We ran DFT (r2SCAN) on CaAs [P-62m] and found that its elastic shear modulus is 32 GPa and its elastic modulus is 80 GPa.

We ran r²SCAN+U on Ni5O8 [R-3m] and found that its elastic shear modulus is 75 GPa and its elastic modulus is 189 GPa.

When WC (P-6m2) is measured, the shear modulus is 262 GPa (298 K) and the Young's modulus is 696 GPa (simple hexagonal). When δ-tungsten carbide is calculated with DFT (r2SCAN), the elastic shear modulus is 296 GPa and the elastic modulus is 715 GPa.

When PbFeO(BO3) [Pnma] is calculated with r²SCAN+U, the elastic shear modulus is 37 GPa and the elastic modulus is 95 GPa.

We ran DFT (r2SCAN) on Os3Sn7 [Im-3m] and found that its elastic shear modulus is 37 GPa and its elastic modulus is 103 GPa.

When Sc2MgSi2 [P4/mbm] is calculated with DFT (r2SCAN), the elastic shear modulus is 71 GPa and the elastic modulus is 169 GPa.

When brannerite-type magnesium metavanadate [C2/m] is calculated with DFT (r2SCAN), the elastic shear modulus is 39 GPa and the elastic modulus is 96 GPa.

When C2N2 [Pbca] is calculated with DFT (r2SCAN), the elastic shear modulus is 3 GPa and the elastic modulus is 7 GPa.

When CaGa2Te4 [Cccm] is calculated with r²SCAN+rVV10, the elastic shear modulus is 18 GPa and the elastic modulus is 45 GPa.

We ran DFT-PBEsol on Ti3ZnO [P4/mbm] and found that its elastic shear modulus is 53 GPa and its elastic modulus is 144 GPa.

We ran DFT (r2SCAN) on Hf2CAs [P6_3/mmc] and found that its elastic shear modulus is 120 GPa and its elastic modulus is 295 GPa.

We ran DFT (r2SCAN) on Ta5Re3 [P4/mmm] and found that its elastic shear modulus is 143 GPa and its elastic modulus is 365 GPa.

We ran DFT (r2SCAN) on TmAu2 [I4/mmm] and found that its elastic shear modulus is 46 GPa and its elastic modulus is 123 GPa.

We ran DFT (r2SCAN) on YAgAl2 [R-3m] and found that its elastic shear modulus is 53 GPa and its elastic modulus is 134 GPa.

When Pr3As2S [Immm] is calculated with DFT (r2SCAN), the elastic shear modulus is 50 GPa and the elastic modulus is 124 GPa.

When K2NiF4-type Ba2ZrO4 is calculated with DFT (r2SCAN), the elastic shear modulus is 59 GPa and the elastic modulus is 152 GPa.